Computed values

Within HSE06+D3(BJ)//r2SCAN+rVV10, an individual Al atom on an uncovered GaAs(110) substrate (adsorbed without reacting with the surface) (remark: the same calculation in r2SCAN+rVV10 missed its lab check) is found to have a binding energy relative to the free atom (positive = bound) of 2.30 eV.

a single Ti adatom on a WSe2 monolayer (adsorbed without reacting with the surface) was studied in rev-vdW-DF2 (remark: the same calculation in r2SCAN+rVV10 missed its lab check), where its binding energy relative to the free atom (positive = bound) equals 1.77 eV.